First-principles data

Within r²SCAN+U, RbCuO in Cmcm is found to have a bulk modulus B of 27 GPa.
Experimentally, HfGeO4 (I41/a) has a bulk modulus of 242 GPa. Within r²SCAN, tetragonal HfGeO₄ in I4₁/amd, No. 141 is found to have a bulk modulus B of 222 GPa.